Computed values

Sc_Ga + V_N complex at the (101̄0)-plane 180° domain wall in wurtzite GaN, the zigzag inversion boundary IDB*, charge +1, defect at (0.333, 0.667, 0) and (-0.333, 0.333, 0) of the non-polar parent's cell, one defect per 99 Å² of wall by PBEsol on r2SCAN+rVV10 geometries (remark: not checked against measurements; uncorrected for its images' field, which can attract the wall) -> binding energy to the wall (positive if they attract) 0.382 eV, size of its energy difference between the two domains 0.000 eV
W in place of Nb at the 180° domain wall on (11-20) in R3c LiNbO3, the Y wall, charge +1, defect at (0.5, 0.5, 0.5) of the non-polar parent's rhombohedral cell, one defect per 82 Å² of wall by LDA on r2SCAN+rVV10 geometries (remark: not checked against measurements; uncorrected for its images' field, which can attract the wall) -> binding energy to the wall (positive if they attract) 0.027 eV, size of its energy difference between the two domains 0.006 eV
Ca replacing Al at the 180° (101̄0) DW in wurtzite-phase AlN, the zigzag inversion boundary IDB*, charge -1, one defect per 185 Å² of wall by LDA on r2SCAN+rVV10 geometries (remark: not checked against measurements; uncorrected for its images' field, which can attract the wall) -> binding energy to the wall (positive if they attract) 0.164 eV, size of its energy difference between the two domains 0.000 eV
O replacing N at the 180° (101̄0) DW in wurtzite-phase AlN, the zigzag inversion boundary IDB*, charge +1, one defect per 93 Å² of wall by HSE06 on r2SCAN+rVV10 geometries (remark: not checked against measurements; uncorrected for its images' field, which can attract the wall) -> binding energy to the wall (positive if they attract) 0.139 eV, size of its energy difference between the two domains 0.000 eV
Sc_Ga–O_N pair at the 180° (213̄0) domain wall in wurtzite GaN, an IDB* with a kink every 2½ cells, whose step moves those kinks, charge +1, defect at (0.333, 0.667, 0) and (0.333, 0.667, -0.5) of the non-polar parent's cell, one defect per 87 Å² of wall by LDA on r2SCAN+rVV10 geometries (remark: not checked against measurements; uncorrected for its images' field, which can attract the wall) -> binding energy to the wall (positive if they attract) 0.108 eV, size of its energy difference between the two domains 0.307 eV
Ca_Ba at the 180° (100) domain wall in tetragonal BaTiO₃, with a and b clamped to SrTiO3, charge 0, defect at (0, 0, 0) of the non-polar parent's cell, one defect per 65 Å² of wall by HSE06 on r2SCAN+rVV10 geometries (remark: not checked against measurements; the defect partly reverses its neighbours) -> binding energy to the wall (positive if they attract) 0.000 eV, size of its energy difference between the two domains 0.000 eV
Y in place of Hf at the 180° domain wall on (100) in polar orthorhombic (Pca21) HfO2, with the tetragonal pattern reversed and the polar layers in register, charge -1, defect at (0, 0, 0) of the non-polar parent's cell, one defect per 51 Å² of wall by r2SCAN on r2SCAN+rVV10 geometries (remark: not checked against measurements; uncorrected for its images' field, which can attract the wall) -> binding energy to the wall (positive if they attract) 0.143 eV, size of its energy difference between the two domains 0.003 eV
magnesium on the lithium sublattice at the 180-degree (112̄0) domain wall in R3c-phase LiNbO₃, the Y wall, charge +1, defect at (0.25, 0.25, 0.25) of the non-polar parent's rhombohedral cell, one defect per 82 Å² of wall by r2SCAN+rVV10 (remark: not checked against measurements; uncorrected for its images' field, which can attract the wall) -> binding energy to the wall (positive if they attract) 0.002 eV, size of its energy difference between the two domains 0.000 eV
Sr in place of Hf paired with a vacancy of O at the 180° domain wall on (010) in polar orthorhombic (Pca21) Hf0.5Zr0.5O2, with the tetragonal pattern reversed and the polar layers in register, which is locally Pbca, cations ordered in planes that alternate along c, charge 0, defect at (0, 0, 0) and (0.25, -0.25, 0.25) of the non-polar parent's cell, 3-fold O site, one defect per 53 Å² of wall by PBEsol on r2SCAN+rVV10 geometries (remark: not checked against measurements) -> binding energy to the wall (positive if they attract) 0.119 eV, size of its energy difference between the two domains 0.000 eV
N replacing a host O atom at the head-to-tail 90° domain wall lying in the (011) plane of orthorhombic Hf₀.₅Zr₀.₅O₂ (Pca2_1, No. 29), a twin that exchanges b and c, by the operation (a,c,b), cations ordered in planes that alternate along a, charge -1, defect at (0.25, 0.75, 0.75) of the non-polar parent's cell, 3-fold O site, one defect per 75 Å² of wall by r2SCAN on r2SCAN+rVV10 geometries (remark: not checked against measurements; the periodic cell distorts the wall's potential step; the wall slides freely from some places; uncorrected for its images' field, which can attract the wall) -> binding energy to the wall (positive if they attract) 0.103 eV
Hf replacing Al at the 180° (112̄0) DW in wurtzite-phase AlN, the armchair inversion boundary, charge +1, one defect per 107 Å² of wall by r2SCAN on r2SCAN+rVV10 geometries (remark: not checked against measurements; uncorrected for its images' field, which can attract the wall) -> binding energy to the wall (positive if they attract) 0.006 eV, size of its energy difference between the two domains 0.000 eV
a vacancy of O at the 180° domain wall on (010) in polar orthorhombic (Pca21) HfO2, with the tetragonal pattern reversed and the polar layers in register, which is locally Pbca, charge +2, defect at (0.25, 0.75, 0.25) of the non-polar parent's cell, 3-fold O site, one defect per 53 Å² of wall by HSE06 on r2SCAN+rVV10 geometries (remark: not checked against measurements; uncorrected for its images' field, which can attract the wall) -> binding energy to the wall (positive if they attract) -0.002 eV, size of its energy difference between the two domains 0.001 eV
Al in place of Hf paired with a vacancy of O at the 180° domain wall on (010) in polar orthorhombic (Pca21) Hf0.5Zr0.5O2, with the tetragonal pattern reversed and the polar layers in register, which is locally Pbca, cations ordered in planes that alternate along c, charge +1, defect at (0, 0, 0) and (0.25, -0.25, 0.25) of the non-polar parent's cell, 3-fold O site, one defect per 53 Å² of wall by PBEsol on r2SCAN+rVV10 geometries (remark: not checked against measurements; uncorrected for its images' field, which can attract the wall) -> binding energy to the wall (positive if they attract) -0.002 eV, size of its energy difference between the two domains 0.001 eV
vacancy of Ba paired with a vacancy of O at the 180° domain wall on (100) in tetragonal BaTiO3, with a and b clamped to SrTiO3, charge 0, defect at (0, 0, 0) and (-0.5, -0.5, 0) of the non-polar parent's cell, one defect per 65 Å² of wall by r2SCAN on r2SCAN+rVV10 geometries (remark: not checked against measurements; the defect partly reverses its neighbours) -> binding energy to the wall (positive if they attract) 0.052 eV, size of its energy difference between the two domains 0.000 eV
niobium on the lithium sublattice at the 180-degree (112̄0) domain wall in R3c-phase LiNbO₃, the Y wall, charge +4, defect at (0.25, 0.25, 0.25) of the non-polar parent's rhombohedral cell, one defect per 82 Å² of wall by LDA on r2SCAN+rVV10 geometries (remark: not checked against measurements; a deeper place may be missing; uncorrected for its images' field, which can attract the wall) -> binding energy to the wall (positive if they attract) 0.063 eV
Ta in place of Hf paired with N in place of O at the 180° domain wall on (010) in polar orthorhombic (Pca21) HfO2, with the tetragonal pattern kept and the polar layers in register, charge 0, defect at (0, 0, 0) and (0.25, -0.25, 0.25) of the non-polar parent's cell, 3-fold O site, one defect per 53 Å² of wall by LDA on r2SCAN+rVV10 geometries (remark: not checked against measurements) -> binding energy to the wall (positive if they attract) 0.108 eV, size of its energy difference between the two domains 0.474 eV